DFT results

crystal, space group, theory, result
Y3Zn2Al9, Immm, r²SCAN, Y 4d orbital occupancy per atom 2.4; occupied Y 4d band center relative to the Fermi level -2.33 eV; Zn 3d orbital occupancy per atom 9.9; occupied Zn 3d band center relative to the Fermi level -8.06 eV; Al 3p orbital occupancy per atom 2.3; occupied Al 3p band center relative to the Fermi level -3.55 eV
Rb8Sb2Po, "Immm, no. 71", r²SCAN+rVV10, Po 6p orbital occupancy per atom 5.3; occupied Po 6p band center relative to the valence band maximum -1.88 eV
Mg4Ag4Zn3, "I4/mmm, no. 139", r²SCAN, Ag 4d orbital occupancy per atom 9.9; occupied Ag 4d band center relative to the Fermi level -5.34 eV; Zn 3d orbital occupancy per atom 10; occupied Zn 3d band center relative to the Fermi level -7.67 eV
SrPd4Ge12, Im-3, r²SCAN, Pd 4d orbital occupancy per atom 9.2; occupied Pd 4d band center relative to the Fermi level -3.78 eV; Ge 4s orbital occupancy per atom 1.5; occupied Ge 4s band center relative to the Fermi level -8.10 eV; Ge 4p orbital occupancy per atom 2.6; occupied Ge 4p band center relative to the Fermi level -3.02 eV
Na2LiNpCl8, P2/m, r²SCAN+U, Np 6d orbital occupancy per atom 2.4; Np 5f orbital occupancy per atom 3.7; occupied Np 5f band center relative to the valence band maximum -2.02 eV; Cl 3p orbital occupancy per atom 5.4; occupied Cl 3p band center relative to the valence band maximum -1.91 eV
Ba2CaCuGa2F14, "C2/c, no. 15", r²SCAN+U, Ga 4p orbital occupancy per atom 0.6; occupied Ga 4p band center relative to the valence band maximum -3.94 eV; F 2p orbital occupancy per atom 5.7; occupied F 2p band center relative to the valence band maximum -2.46 eV
AcTcO4F2, P1, r²SCAN, O 2p orbital occupancy per atom 4.6; occupied O 2p band center relative to the valence band maximum -1.68 eV; F 2p orbital occupancy per atom 5.6; occupied F 2p band center relative to the valence band maximum -1.15 eV
BaMgRh, "P4/nmm, no. 129", r²SCAN, Ba 5p orbital occupancy per atom 6.0; occupied Ba 5p band center relative to the Fermi level -13.68 eV; Rh 4d orbital occupancy per atom 9.1; occupied Rh 4d band center relative to the Fermi level -1.66 eV
TlHg3As2Cl3, "Pbcm, no. 57", r²SCAN+rVV10, Tl 6s orbital occupancy per atom 2.0; occupied Tl 6s band center relative to the valence band maximum -3.44 eV; Tl 6p orbital occupancy per atom 0.9; Hg 5d orbital occupancy per atom 9.9; occupied Hg 5d band center relative to the valence band maximum -6.17 eV; As 4s orbital occupancy per atom 1.7
Hf4ZrZn5, "P4/mmm, no. 123", r²SCAN, Hf 5d orbital occupancy per atom 3.6; occupied Hf 5d band center relative to the Fermi level -1.98 eV; Zr 4d orbital occupancy per atom 3.5; occupied Zr 4d band center relative to the Fermi level -1.71 eV; Zn 3d orbital occupancy per atom 9.9; occupied Zn 3d band center relative to the Fermi level -7.40 eV
AgMn3(CO3)4, "R32, no. 155", r²SCAN+U, O 2p orbital occupancy per atom 4.8; occupied O 2p band center relative to the Fermi level -4.64 eV
KGaGeS4, P21, r²SCAN+rVV10, K 3p orbital occupancy per atom 6.0; occupied K 3p band center relative to the valence band maximum -12.65 eV; Ga 4s orbital occupancy per atom 0.9; occupied Ga 4s band center relative to the valence band maximum -7.15 eV; Ga 4p orbital occupancy per atom 1.7; Ge 4s orbital occupancy per atom 1.2